r²SCAN gives the recoil ejection of MoF from the surface of monolayer of MoS2, then modified (S replaced by F: 2.9 per nm²) (kick along the outward normal to the group MoF as a whole with ligands that it shared with its neighbours, which has 3 Mo-S, 2 Mo-F and 1 F-Mo bonds to the surface and whose Mo lies 1.51 Å below the highest atom, 1.40 nm² cell at 0 K) (remark: not checked against measurements) a frozen-atom removal energy (to take neutral MoF far away with every atom frozen) of 8.27 eV.
PBEsol on HSE06 geometries predicts that a scandium–vacancy defect pair (Sc_Ga–V_N) in wurtzite GaN (space group P6_3mc) (charge +2, spin 1/2, about Cs symmetry, nucleus: Ga with 3 N at 1.88 to 1.90 Å, 3.34 Å from the atom with the most spin, mean of 2 alike) has a quadrupole coupling eQVzz/h of ⁶⁹Ga of 79.0 MHz and a net spin on the atom (in its Voronoi cell) of 0.146 electrons.
PBE0-D3(BJ)//ωB97X-D3(BJ) gives the vapor-phase conversion of Ti(CH3)Cl3 and Al(C2H5)3 into Ti(C2H5)Cl3 and Al(C2H5)2(CH3) by exchange of ligands (remark: not checked against measurements) a reaction enthalpy at 298 K of -14.7 kJ/mol.
HSE06 on r2SCAN geometries predicts that a Zn atom (bonded to 5 O; 3.72 Å from the defect) at interstitial H (charge -1; as H on metal; nearest metals Zn at 1.9 Å, In at 1.9 Å, Zn at 2.1 Å, Zn at 2.2 Å and In at 3.4 Å) in non-crystalline In–Ga–Zn oxide with [In]:[Ga]:[Zn] = 2:1:3 (remark: such values missed their lab check; a learned potential made the glass; usually not the lowest form at this charge; includes a lasting rearrangement of the glass) has a quadrupole coupling C_Q of ⁶⁷Zn of 17.5 MHz.
r2SCAN+rVV10//rev-vdW-DF2 predicts that the reaction Ru(cymene)(tmm)* → Ru(tmm)* + cymene* on Ru(0001) precovered with 1.9 tmm per nm² (1.59 nm² cell, cymene: p-cymene, tmm: trimethylenemethane) (remark: the same calculation in rev-vdW-DF2 missed its lab check on clean surfaces' barriers; DFT didn't follow the whole path) has an activation barrier from the adsorbed reactant of 1.38 eV and an energy of the transition state relative to the gas-phase reactant of 0.19 eV.
PBEsol predicts that the band of the bend of OH bonded to Si (the 3rd highest in wavenumber of 6 such; one mode per cell) at the reacting site before the step Si-O-H* + HfCl4 → Si-O-HfCl3* + HCl (earlier: SiCl4 binds at O-H and loses Cl as HCl, then H2O replaces the grafted group's Cl with OH, releasing HCl (three times)) on hydroxylated α-cristobalite SiO2(101) (single silanols, 4.9 OH/nm²) (1.6 nm² surface cell) (remark: not checked against measurements; rough, from few k-points) has an infrared intensity (per cell, summed over both in-plane directions) of 45 km/mol.
HSE06 on r2SCAN geometries predicts that a Zn atom (bonded to 4 O at 1.96 to 2.04 Å) in non-crystalline In–Ga–Zn oxide with [In]:[Ga]:[Zn] = 1:3:6 (defect-free quenched configuration #7) (remark: such values missed their lab check; a learned potential made the glass) has a quadrupole coupling C_Q of ⁶⁷Zn of -16.3 MHz.
r2SCAN+rVV10 predicts that the reaction Ga-O + H2O → Ga-OH + H-O of one molecule with one Ga-O bond in InGaZnO4 in non-crystalline form (one scissile bond (1.91 Å, chosen for a low TS), attacked Ga center bound to 5 O, leaving-group O to 2 Ga and 1 In at 104° and 105° to the scissile bond) (remark: not checked against measurements; a learned potential made the glass; other bonds change too; the search is unsure in glasses with a metal) has an energy of the molecule beside the bond before it reacts (relative to the free gas and the empty glass) of -1.22 eV.
HSE06 on r2SCAN geometries predicts that an O atom (bonded to 2 In and 2 Zn; to 3 In and 1 Zn without the defect; 1.59 Å from the defect) at an O vacancy with one H 3.7 Å away (charge +1; as H on metal; the missing O was bonded to 3 In and 1 Zn; the metals nearest to the vacant site are Zn at 1.6 Å, In at 2.1 Å, In at 2.6 Å, Zn at 3.0 Å and In at 3.0 Å) in non-crystalline In–Ga–Zn oxide with [In]:[Ga]:[Zn] = 5:1:3 (remark: such values missed their lab check; a learned potential made the glass) has a quadrupole coupling C_Q of ¹⁷O of 4.40 MHz.
r2SCAN+rVV10 gives a free-standing (112) film of 8 cation layers cut from tetragonal (P42/nmc) HfO2 (indexed on a 3.6 × 3.6 × 5.2 Å cell, with 1 HCl taken up on each face per 36 Å² cell) (remark: not checked against measurements; it may have no barrier to the lower form; only metastable) a change from the bulk in the spacing between cation layers 2 and 3 (counted from the surface, mean of both faces) of 4.7 %, a change from the bulk in the spacing between cation layers 3 and 4 (counted from the surface, mean of both faces) of -0.5 % and a change from the bulk in the spacing between cation layers 4 and 5 (counted from the surface, mean of both faces) of 2.0 %.
a collision-limit estimate on ωB97M(2)//PBE0-D3(BJ) predicts that the gas-phase reaction Ba(OMe)2 → Ba(OMe) + OMe (remark: not checked against measurements) has a log10 of an upper bound on the high-pressure rate constant in s⁻¹ (200 °C) of -24.9, a log10 of an upper bound on the high-pressure rate constant in s⁻¹ (300 °C) of -17.6 and a log10 of an upper bound on the high-pressure rate constant in s⁻¹ (400 °C) of -12.5.
LDA on r2SCAN+rVV10 geometries gives a freestanding (001)-oriented HfO2 thin film 6 cation layers thick, cut from the ferroelectric orthorhombic Pca2_1 phase (polar axis c, 1×2 cell, 2 OH⁻ on the positive face and 2 H⁺ on the negative face, co-doped with 1 Al for Hf and 1 F for O per 52 Å² cell, dopants in the outermost cation layer at the positive face) (remark: the same calculation in r2SCAN+rVV10 missed its lab check; includes a rearrangement of a face with the dopants in the middle) a segregation energy from the film's middle (negative if favorable) of -0.847 eV per Al.